Q: What does r2SCAN give for the (11-20) face of LuCuSi [P6<sub>3</sub>/mmc] (6.1 Å film)?
A: The mean NN distance is 2.516 Å, the slab thickness between the outermost nuclei is 4.277 Å and the separation of the closest pair of atoms is 2.328 Å.

Task: estimate the HSE06 result for the (100) surface of ScRhCu2 [I4/mmm] (7.3 Å film) (remark: doubtful: it includes the strain energy of another functional's geometry).
Answer: surface energy σ 1.77 J/m2

Q: What does HSE06 give for Au<sub>3</sub>Zn<sub>7</sub>Cu [Cm]?
A: The atomic volume is 15.0 A^3/atom.

Task: estimate the PET-OMat-S (machine-learned potential) result for Au<sub>2</sub>Cu<sub>3</sub>InSn<sub>6</sub> [P-3m1].
Answer: elastic stiffness coefficient c<sub>44</sub> 22.11 GPa, Poisson's ratio (Voigt–Reuss–Hill average) 0.374, speed of sound (longitudinal, polycrystalline) 3.210 km/s, transverse elastic wave velocity in the polycrystal 1.441 km/s and Debye temperature Θ<sub>D</sub> from the average sound velocity 171.7 K

Q: What does PBEsol give for YNi<sub>4</sub>ZnSn<sub>2</sub> [R-3m]?
A: The ΔH<sub>f</sub> is -0.36 eV/atom.

Task: estimate the r²SCAN+D4 result for the (11-20) face of MgCd<sub>2</sub>STe<sub>2</sub> [P3m1] (11.0 Å film).
Answer: VBM depth below vacuum 5.80 eV

Q: What does HSE06 give for Sr<sub>4</sub>Zn<sub>3</sub>SF<sub>13</sub> [P1] (far pair)?
A: The d<sub>min</sub>(S–S) is 4.014 Å.

Q: What does LDA give for MgPb<sub>2</sub>SSe<sub>2</sub> [Imm2]?
A: The hole effective mass (harmonic mean over directions) is 0.213 m0.

Task: estimate the HSE06 result for Bi replacing Ir (12-fold site) in Ir3Si [I4/mcm, no. 140] (1-in-24 replacement).
Answer: average DOS within approximately ±0.4 eV of the Fermi level 0.338 states/eV per atom

Q: What does PBEsol give for Ca<sub>2</sub>MgPd<sub>4</sub>Sb<sub>3</sub> [P-4m2]?
A: The average DOS within approximately ±0.4 eV of the Fermi level is 0.462 states/eV per atom.

Q: What does HISS give for La<sub>10</sub>ZnAgPb<sub>6</sub> [P-31m]?
A: The theoretical E<sub>g</sub> is 0.00 eV.

Task: estimate the LDA result for the (001) surface of Ti2RhSi2 [C2/m] (7.9 Å film).
Answer: average DOS within approximately ±0.2 eV of the Fermi level 1.089 states/eV per atom

Q: What does r²SCAN+D3(BJ) give for the (110) surface of La5Ag3 [P4/mmm] (13.3 Å film)?
A: The average DOS within approximately ±0.2 eV of the Fermi level is 1.076 states/eV per atom.

Q: What does HISS give for Nb<sub>Zr</sub> in Ca<sub>3</sub>ZrPd<sub>4</sub> [P4/mmm] (1 in 4)?
A: The average DOS within approximately ±0.4 eV of the Fermi level is 0.354 states/eV per atom.

Task: estimate the HSE06 result for the (11-20) face of Cu<sub>6</sub>InSn [P-6m2] (5.4 Å film).
Answer: average DOS within approximately ±0.2 eV of the Fermi level 0.262 states/eV per atom

Q: What does r2SCAN give for Mo<sub>Hg</sub> in HgTe (mercury(II) telluride) [P3<sub>2</sub>21] (1 in 12)?
A: The lattice constant a is 4.502 Å, the unit-cell parameter c is 10.69 Å, the average nearest-neighbor distance at the 2-coordinate dopant site is 2.793 Å and the relative change in volume per atom is -2.736 %.

Q: What does rVV10 give for CoSeBr [C2/m]?
A: The bulk modulus K is 38 GPa.

Task: estimate the OFR2 result for neutral V<sub>Te</sub> (site 4 of 4) in ZrPtSe<sub>2</sub>Te<sub>2</sub> [P3m1] (36-atom cell, from the pure elements) (remark: doubtful: it includes the strain energy of another functional's geometry).
Answer: E<sub>form</sub> 1.70 eV

Task: estimate the MS1 result for Zn<sub>Cu</sub> in 2H-YCuO<sub>2</sub> (1 in 8) (remark: doubtful: it includes the strain energy of another functional's geometry).
Answer: energy of substitution 1.00 eV

Q: What does PET-OMAD-S+D3(BJ) (machine-learned potential) give for Cu<sub>4</sub>Mg<sub>2</sub>SiGeSe<sub>4</sub>S<sub>4</sub> [Amm2]?
A: The Hill shear modulus is 23.43 GPa, the aggregate Young's modulus Y (VRH) is 63.79 GPa, the highest zone-center phonon frequency of the computed cell is 477.2 cm^-1, the formation energy referenced to the Amm2 phases of Cu<sub>4</sub>Mg<sub>2</sub>SiGeS<sub>8</sub> and Cu<sub>4</sub>Mg<sub>2</sub>SiGeSe<sub>8</sub> is 3.704 meV per atom, the Poisson's ratio (Voigt–Reuss–Hill average) is 0.361 and the speed of sound (longitudinal, polycrystalline) is 4.888 km/s.

Task: estimate the vdW-DF2 result for neutral V<sub>La</sub> in Mg<sub>6</sub>La<sub>2</sub>Si<sub>3</sub> [P31m] (66-atom cell, from the pure elements) (remark: doubtful: it includes the strain energy of another functional's geometry).
Answer: E<sub>form</sub> 2.86 eV

Q: What does optB88-vdW give for the (11-20) face of KScSe<sub>2</sub> [R3m] (5.9 Å film)?
A: The VBM depth below vacuum is 4.47 eV.

Q: What does PBEsol give for Pt<sub>4</sub>Bi<sub>3</sub>SbSe<sub>4</sub> [Cm]?
A: The atomic volume is 23.0 A^3/atom.

Task: estimate the HISS result for the (110) surface of V4W3Cr [P4/mmm] (8.5 Å film).
Answer: theoretical E<sub>g</sub> 0.00 eV

Task: estimate the LDA result for neutral Ga<sub>P</sub> (next to 1 Ga and 3 In) in InGaP<sub>2</sub> [P3m1] (36-atom cell, from the pure elements) (remark: doubtful: it includes the strain energy of another functional's geometry).
Answer: E<sub>form</sub> 1.91 eV

Q: What does HSE06 give for neutral V<sub>Al</sub> (site 5 of 5) in Ni<sub>2</sub>Al<sub>9</sub> [P2<sub>1</sub>/c] (44-atom cell)?
A: The average DOS within approximately ±0.4 eV of the Fermi level is 0.253 states/eV per atom.

Q: What does PBEsol give for CuAlSeTe [Cc]?
A: The theoretical minimum direct energy gap is 0.981 eV.

Q: What does HSE06 give for N<sub>Se</sub> in Zr<sub>5</sub>Sb<sub>3</sub>Se [P6<sub>3</sub>/mcm] (1 in 4)?
A: The energy of substitution is -0.78 eV.

Task: estimate the LDA result for a two-dimensional crystal of Hf<sub>3</sub>TiS<sub>8</sub> [R-3m] (1 layer).
Answer: electron affinity 5.74 eV

Q: What does HSE06 give for neutral V<sub>Ba</sub> in BaAgSn [P4/nmm] (24-atom cell, from the pure elements) (remark: doubtful: it includes the strain energy of another functional's geometry)?
A: The E<sub>form</sub> is 2.86 eV.

Task: estimate the r²SCAN+SOC result for the (11-20) face of Sc<sub>3</sub>Sb<sub>2</sub>S [P-3m1] (7.8 Å film).
Answer: electron work function 3.93 eV

Q: What does HLE16 give for In substituting for W (6-fold site) in a sheet of WSTe (1 in 12)?
A: The total spin moment per cell is 1.021 μB and the max. atomic spin moment m<sub>s</sub> is 0.511 μB.